We ran PBEsol on hexagonal Pt2ScZn3 (P6/mmm) (biaxially strained by +1% in the (0001) plane, cell otherwise fixed) and found that its density of states within about 0.2 eV of the Fermi energy is 0.555 states/eV per atom, its energy difference ΔE with respect to the unstrained lattice is 3.116 meV atom⁻¹ and its direction-averaged in-plane stress σ_ip (positive for tension) is 3.018 GPa.

When hexagonal AlC2MgTi4 (P-6m2) is calculated with MACE-MPA-0 (machine-learned potential), the incompressibility is 123 GPa.

We ran r2SCAN on In3GaP4 (Pm) and found that its cell volume per atom is 24.3 Å³/atom.

When hexagonal FScSe (P6_3/mmc) is calculated with PET-MAD-S 1.6 (machine-learned potential), the ΔE_f is -2.78 eV atom⁻¹.

When LiKSO4 (I-4) (on the lattice of LiAgSO4) is calculated with r2SCAN, the average nearest-neighbor distance ⟨d_NN⟩ is 1.681 angstrom and the ⟨d_NN⟩ (K site, 4-fold coordination) is 2.577 angstrom.

We ran SevenNet-0 (machine-learned potential) on tetragonal Cu2In2TiZn2Zr (P-4m2) (remark: doubtful: it relaxed to a cell whose proportions differ from the given one's by over 8%) and found that its cell volume per atom is 16.8 Å³/atom.

When monoclinic GeLa4O14Si3 (Pm) is calculated with r2SCAN, the lowest zone-center optical phonon frequency (negative if imaginary) is 59.24 cm^-1, the average ε_∞ is 3.197 and the polarization-averaged long-wavelength refractive index is 1.788.

We ran SCAN on rhombohedral Al3As5BIn (R3m) and found that its calculated electronic band gap is 0.00 eV.